Calculated properties

Calculations on PaHgBaBr6 (space group P-31c) with r2SCAN+rVV10 yield a magnetisation of 0.031 T.
Calculations on MoTh3N6 (space group Cmc2_1) with r²SCAN yield an electrons per atom (filled shells, Th 6d) of 1.7, a band centre from the valence band top (filled shells, Th 6d) of -2.58 eV, an electrons per atom (filled shells, Th 5f) of 0.6, a band centre from the valence band top (filled shells, Th 5f) of -1.36 eV, an electrons per atom (filled shells, Mo 4d) of 3.8 and a band centre from the valence band top (filled shells, Mo 4d) of -3.76 eV.
Calculations on Cu3BaSe3 (space group Pm-3n) with r²SCAN yield a permittivity at 633 nm (ε1) of 4.8 and a permittivity at 633 nm (ε2) of 0.72.
Calculations on Ir3Co (space group Pmmm) with r²SCAN yield a net magnetic moment of 0.00 μB per atom.
Calculations on GaHf3N (space group Cmcm) with r²SCAN yield an elastic constant (C44) of 96.6 GPa, an elastic constant (C55) of 130 GPa and an elastic constant (C66) of 149 GPa.
With r2SCAN+rVV10, we obtain for C11H8Br2 (space group P-1) a mean electron effective mass of 1.60 electron masses.
With r2SCAN+SOC, we obtain for BaYAgTe2S (space group Cmcm) a r2SCAN gap with the coupling of 1.04 eV.
With r2SCAN+rVV10, we obtain for VTaSe4 (space group C2/m) a mean Bader basin volume (Ta) of 13.1 Å³, a mean Bader basin volume (V) of 10.1 Å³ and a mean Bader basin volume (Se) of 27.0 Å³.
With r²SCAN, we obtain for GaCa2Sr (space group Cmcm) a magnetisation of 0.075 T and a spin polarisation at Fermi level of 58 %.
With r²SCAN, we obtain for Ir3RhSi4 (space group Pm) an elastic constant (C11) of 490 GPa, an elastic constant (C12) of 143 GPa, an elastic constant (C13) of 157 GPa, an elastic constant (C22) of 256 GPa, an elastic constant (C23) of 194 GPa and an elastic constant (C33) of 417 GPa.
Calculations on Rb4CoH6 (space group Im-3m) with r²SCAN yield a mean interband ε2 from 800 to 2500 nm of 0.91.
Calculations on Fe5MoTi6 (space group Immm) with r²SCAN yield a mean Bader charge (Ti) of 1.19 e, a mean Bader charge (Mo) of -1.12 e and a mean Bader charge (Fe) of -1.21 e.